When CrMo7N8 (Pmm2) (+1.2% biaxial strain in the (001) plane) is calculated with PBEsol, the N(E) within ~0.4 eV of E_F is 0.484 states/eV per atom, the E_strain is 6.779 meV/atom and the avg. in-plane stress (+ = tension) is 9.253 GPa.
When SnFe6LiGe3 (R3m) (-1.6% biaxial strain in the (0001) plane) is calculated with PBE, the atomic volume is 13 Å3/atom.
When YIn2ScN4 (P3m1) is calculated with PBEsol0, the calculated bandgap energy is 2.3 eV.
When ordered WS1.5Se0.5 (P3m1) is calculated with PBE+D3(BJ), the volumetric mass density is 8.350 g/cc, the mean NN distance is 2.430 Å, the unit cell dimension a is 3.184 Å, the c-axis lattice parameter is 12.30 Å and the mean distance d_avg of the 6 nearest atoms from the W site is 2.440 Å.